Crystal	Space group	Case	Theory	E_vac − E_F [eV]
Ca2PdAg	P4/mmm	(110) surface	r²SCAN	2.82
AlCo₃Sc₂ (112̄3)	R3̄m, rhombohedral	-	r2SCAN+rVV10	3.86